A C atom (bonded to O and 2 C) of intact adsorbed acetylacetone (enol) on clean hexagonal La$_{2}$O$_{3}$(0001) (adsorbate coverage of 0.83 per nm²) was studied in r2SCAN ΔSCF on r2SCAN+rVV10 geometries (remark: not checked against measurements; at best metastable, as a reacted form is lower), where its initial-state part of the C 1s shift (relative to C bonded to O and 2 C in gaseous Hacac, 1.25, 1.43 and 1.50 Å from its heavy neighbours) equals -0.60 eV.